According to HSE06 on r²SCAN geometries, a Zn atom (neighbours O at 1.91, 1.98 and 2.06 Å; nearest metal Ga at 2.83 Å; 2.35 Å from the defect) at an O vacancy holding one H (charge 0; as H on metal; the missing O was bonded to 2 In and 2 Zn; nearest metals In at 2.1 Å, Zn at 2.4 Å, In at 2.4 Å, Zn at 2.6 Å and Ga at 4.1 Å) in amorphous InGaZnO4 of low density (5.24 g/cm³) (remark: a learned potential made the glass; this form is never the stable one in HSE06) has a s-like net spin within the atom's PAW radius of 0.017 electrons, a p-orbital spin population in the atom's PAW sphere of 0.024 electrons and a d-orbital spin population in the atom's PAW sphere of 0.013 electrons.